DFT results

* F_O defect in amorphous InGaZnO₄ with a low mass density of 4.75 g cm⁻³, O site originally coordinated by two Ga at 1.83 and 1.85 Å and one Zn at 1.90 Å: DD-PBE0 (remark: a learned potential made the glass; not checked against measurements; one site in one model) trap depth Ec − Et (+1/-1) 0.19 eV